{"formula": "Cu₅GaAl₂", "sg": "I4/mmm, #139", "case": "(100) slab, t_film = 10.5 Å", "xc": "GGA-PBEsol", "electron work function [eV]": 4.77}
{"formula": "La3Pd2Ag", "sg": "R-3c", "case": "(11-20) surface, 3.8 Å film", "xc": "GGA-PBEsol", "remark": "doubtful: the cell's symmetry or starting geometry may have kept it from a lower structure", "electron work function [eV]": 2.69}
{"formula": "HfIrIn", "sg": "P-62m", "case": "(10-10) surface, 8.8 Å film", "xc": "GGA-PBEsol", "electron work function [eV]": 4.33}
{"formula": "Zr₂AuAg", "sg": "P4mm, #99", "case": "(110) slab, t_film = 4.9 Å", "xc": "r²SCAN", "electron work function [eV]": 4.06}
{"formula": "FeCo₄Pt", "case": "(101̄0)-oriented film, approx. thickness 10 Å, Mn instead of the outermost Co", "xc": "HSE", "electron work function [eV]": 3.67}
{"formula": "W2Si3Ge", "sg": "Amm2", "case": "(010) surface, 4.6 Å film", "xc": "optB88-vdW", "electron work function [eV]": 4.71}
{"formula": "InAlAsSb", "sg": "Pmmn, #59", "case": "(100) slab, t_film = 12.5 Å", "xc": "HISS", "remark": "doubtful", "electron work function [eV]": 4.24}
{"formula": "NdTe", "case": "(001) film, about 10 Å thick, with La for the outermost Nd", "xc": "GGA-PBEsol", "electron work function [eV]": 2.74}
{"formula": "HfNbSn", "sg": "I4/mmm, #139", "case": "(100) slab, t_film = 8.0 Å", "xc": "vdW-DF-cx", "electron work function [eV]": 4.01}
{"formula": "In3Se4", "case": "sheet", "xc": "rev-vdW-DF2", "electron work function [eV]": 5.25}
{"formula": "CaMgAgGa", "sg": "F-43m", "case": "(110) surface, 12.2 Å film", "xc": "r2SCAN+SOC", "electron work function [eV]": 3.39}
{"formula": "TaCo4Al3", "sg": "I4/mmm", "case": "(100) surface, 10.2 Å film", "xc": "GGA-PBEsol", "electron work function [eV]": 4.81}
{"formula": "ZrCuAl", "sg": "P6̄m2, #187", "case": "(112̄0) slab, t_film = 4.2 Å", "xc": "WC", "electron work function [eV]": 3.91}
{"formula": "ScAg8Zn2", "sg": "C2/m", "case": "(110) surface, 4.0 Å film", "xc": "optPBE-vdW", "electron work function [eV]": 4.51}
{"formula": "ScInGa₂N₄", "sg": "C2/m, #12", "case": "(010) slab, t_film = 4.7 Å", "xc": "r²SCAN", "electron work function [eV]": 4.40}
{"formula": "La₃RuSn", "sg": "P2₁/m, #11", "case": "(010) slab, t_film = 3.6 Å", "xc": "HSE", "electron work function [eV]": 2.22}
{"formula": "Np₂Rh₂In", "sg": "P4/mbm, #127", "case": "(100) slab, t_film = 3.7 Å", "xc": "HISS", "electron work function [eV]": 2.96}
{"formula": "FeIr₃Ga₂", "sg": "P4/mmm, #123", "case": "(101) slab, t_film = 11.4 Å", "xc": "r²SCAN", "electron work function [eV]": 4.58}
{"formula": "Ca₆Sn₂O", "sg": "Fm3̄m, #225", "case": "(111) slab, t_film = 22.5 Å", "xc": "r²SCAN", "electron work function [eV]": 3.30}
{"formula": "ZrMnPt₂", "case": "(100)-oriented film, approx. thickness 8 Å, Co instead of the outermost Mn", "xc": "HSE", "remark": "doubtful", "electron work function [eV]": 4.18}
{"formula": "Ca₃PbH₂", "sg": "Cmcm, #63", "case": "(110) slab, t_film = 13.9 Å", "xc": "GGA-PBEsol", "electron work function [eV]": 2.91}
{"formula": "Zr6NO2", "sg": "Pnnm", "case": "(001) surface, 4.9 Å film", "xc": "r²SCAN", "electron work function [eV]": 3.09}
{"formula": "Ti2TaRu6Al3", "sg": "P-3m1", "case": "(10-10) surface, 11.1 Å film", "xc": "vdW-DF2", "electron work function [eV]": 4.50}
{"formula": "VW₃", "sg": "Fm3̄m, #225", "case": "(110) slab, t_film = 6.6 Å", "xc": "LDA", "electron work function [eV]": 4.71}